Computed values

InGaZnO4 (amorphous, low density, 5.53 g/cm³), O vacancy with one H 2.3 Å away (charge 0; as H on metal; the missing O was bonded to 1 Ga and 2 Zn; the metals nearest to the vacant site are Ga at 1.6 Å, Zn at 2.0 Å, Zn at 2.7 Å, Ga at 3.0 Å and Ga at 3.7 Å); HSE06 on r2SCAN geometries (remark: not checked against measurements; a learned potential made the glass; the structure isn't a minimum in HSE06; it may ionize in a larger cell; this form is never the stable one in HSE06); standard deviation of the full EPR spectrum due to In, Ga and H hyperfine splittings: 100.6 mT; square root of the second central moment of the full EPR spectrum due to In, Ga and H hyperfine interactions without the nucleus contributing most: 6.5 mT; spin PR (fraction of the ~170-atom supercell): 0.031